Calculated properties

r²SCAN0 predicts that Ag1 La5 S8 (space group I-4, tetragonal) (+1.6% biaxial strain in (100), no Poisson relaxation) has a calculated direct band gap of 3.762 eV.
r2SCAN meta-GGA predicts that Ba1 Sb3 (space group P2_1/c, monoclinic) has a calculated direct band gap of 0.907 eV.
DFT-LDA predicts that C4H5N3O2 (space group P1, triclinic) has a calculated direct band gap of 2.171 eV.
HSE06 hybrid DFT predicts that Cu2 Na1 S4 V1 (space group P-42m, tetragonal) has a calculated direct band gap of 2.186 eV and a hole effective mass (harmonic mean over directions) of 0.758 m_e.
HSE06 hybrid DFT gives Bi2 Cd1 K2 Rb2 (space group R-3m, rhombohedral) (+2% biaxial strain in (10-10), no Poisson relaxation) a calculated direct band gap of 0.840 eV.
HSE06 hybrid DFT predicts that Be1 Cu2 Si1 Te4 (space group I-42m, tetragonal) has a calculated direct band gap of 1.052 eV.
r2SCAN meta-GGA gives InGa2Al3As6 (space group P3m1) (-0.8% uniaxial strain along [11-20]) a calculated direct band gap of 0.979 eV.
HSE06 hybrid DFT predicts that Ga1 H5 Na2 (space group P4/mmm, tetragonal) (at the lattice parameters of Na2AlH5) has a calculated direct band gap of 1.748 eV and a hole effective mass (harmonic mean over directions) of 0.727 m_e.